First-principles data

We ran GGA-PBEsol on the band of the Si-O stretch of OH bonded to Hf and Si (one mode per cell) at the reacting site before the step O-HfCl3* + H2O → O-HfCl2(OH)* + HCl (earlier: HfCl4 binds at O-H and loses Cl as HCl) on SiO2(101) (α-cristobalite, 4.9 single silanols/nm²) (slab model with a cell area of 1.6 nm²) (remark: not checked against measurements; less sure, as it couples to atoms that were held) and found that its infrared intensity (per cell, field normal to the surface) is 28 km/mol.

When the band of the rock of CH3 bonded to N (mixed with the antisymmetric N-C stretch of CH3 bonded to N; the lower in wavenumber of 2 such; 10 modes per cell) at the reacting site after the step N-H* + Hf(NMe2)4 → N-Hf(NMe2)3* + HNMe2 on β-Si3N4(0001) surface terminated with 6.0 NH2 and 6.0 NH per nm² (slab model with a cell area of 1.5 nm²) is calculated with r2SCAN+rVV10 (remark: not checked against measurements; the product may have lower forms), the infrared intensity (per cell, field normal to the surface) is 5.5 km/mol.